Computed values

We ran DFT (r2SCAN) on ScHfAg (C2/m) and found that its resistivity times mean free path along worst axis is 26.5 ×10⁻¹⁶ Ω m².
We ran DFT (r2SCAN) on Pd6Sn2Se (P-62m) and found that its states at the Fermi level per eV per atom of its element (Pd 4d) is 0.19, its states at the Fermi level per eV per atom of its element (Sn 5s) is 0.052, its states at the Fermi level per eV per atom of its element (Sn 5p) is 0.29 and its states at the Fermi level per eV per atom of its element (Se 4p) is 0.35.
We ran r2SCAN+rVV10 on tetragonal Bi₉La₂Sr (P4/mmm) and found that its bulk modulus is 55 GPa.
We ran r2SCAN+rVV10 on monoclinic In₂MgBa₂P₄ (C2/m) and found that its electrons per atom (filled shells, Ba 5p) is 6.0, its band centre from the valence band top (filled shells, Ba 5p) is -13.76 eV, its electrons per atom (filled shells, In 5s) is 1.0, its band centre from the valence band top (filled shells, In 5s) is -6.82 eV, its electrons per atom (filled shells, In 5p) is 1.9 and its electrons per atom (filled shells, P 3p) is 4.4.